First-principles data

Task: estimate the LAK ΔSCF on r2SCAN geometries result for an O atom (bonded to 4 Hf at 2.16 to 2.37 Å; 4.4 Å into the amorphous HfO2 from the electrode's outer plane) in a stack of TiN(001)–amorphous HfO2–TiN(001) junction (remark: atoms' shifts narrowly missed their lab check; one small model of the interface; the stack has a lower, rebuilt form; the shift's zero is unsure by a few tenths of an eV).
Answer: core-level O 1s binding-energy shift (relative to the mean line 3 to 5.5 Å from the metal in the amorphous HfO2) 0.39 eV